formula & symmetry & system & functional & remark & result \\
\hline
LiHg$_3$ & P6$_3$/mmc & r2SCAN-optimized geometry & PBEsol + Boltzmann transport with a constant relaxation time & the same calculation in r2SCAN missed its lab check on Hall coefficients for a constant mean free path & initial slope dρ_H/dB of the ordinary Hall resistivity for B ∥ a at 295 K (negative if electron-like) -1.34 ×10⁻¹⁰ m³/C; ordinary part of the weak-field Hall coefficient at 295 K for H//c (R$_H$ < 0 if electron-like) -1.76 ×10⁻¹⁰ m³/C; orientationally averaged weak-field ordinary Hall coefficient at 295 K -1.48 ×10⁻¹⁰ m³/C \\
Ti(C$_2$H$_5$)Br$_3$* → TiBr$_3$* + C$_2$H$_5$* step on the Al-terminated (110) facet of γ-TiAl & - & - & harmonic transition-state theory on optB88-vdW//rev-vdW-DF2 & the same calculation in rev-vdW-DF2 missed its lab check on barriers & base-10 logarithm of the forward reaction rate constant in s⁻¹ at 200 °C 6.6; base-10 logarithm of the forward reaction rate constant in s⁻¹ at 300 °C 7.8; base-10 logarithm of the forward reaction rate constant in s⁻¹ at 400 °C 8.7; log10 of the backward rate constant in site⁻¹ s⁻¹ at 300 °C and unit coverages 8.5 \\
CH$_3$C(O)$_2$CC(CH$_2$)O* → CH$_3$C(O)O* + CH$_2$C(C)O* on Mo(111) & - & - & harmonic transition-state theory on r2SCAN+rVV10//rev-vdW-DF2 & the same calculation in rev-vdW-DF2 missed its lab check on barriers & base-10 logarithm of the forward reaction rate constant in s⁻¹ at 200 °C 7.7; base-10 logarithm of the forward reaction rate constant in s⁻¹ at 300 °C 8.8; base-10 logarithm of the forward reaction rate constant in s⁻¹ at 400 °C 9.5; log10 of the backward rate constant in site⁻¹ s⁻¹ at 300 °C and unit coverages 1.3 \\
amorphous SiO$_2$ with 4.1 Si-CH$_3$ groups/nm² & - & O atom (in CH2O2; bonded to C, and to Si of the surface) of reacted HCOOH (turned into C2H5O2 (with CH3 from the slab, on Si)), surface coverage 0.69 nm⁻² & PBEsol ΔSCF on r2SCAN+rVV10 geometries & not checked against measurements; one small patch, and a learned potential made the glass; other products may be lower & ΔBE(O 1s) vs. O bonded to C in HCOOH(g) -1.53 eV \\